First-principles data

[DFT-r2SCAN] Ba2 La1 Pd4 Sn3 (No. 115): Ba 5p PDOS per atom integrated over occupied states = 5.9, barium 5p band centre (filled states only, Fermi level at zero) = -13.75 eV, La 5d PDOS per atom integrated over occupied states = 2.3, lanthanum 5d band centre (filled states only, Fermi level at zero) = -2.43 eV, La 4f PDOS per atom integrated over occupied states = 0.2, lanthanum 4f band centre (filled states only, Fermi level at zero) = -2.19 eV
[r2SCAN+rVV10] Pa1 Rb3 Se8 (No. 121): Se–Se nearest-neighbor distance = 2.38 Å, shortest Pa–Se bond length = 2.82 Å, shortest Rb–Se bond length = 3.35 Å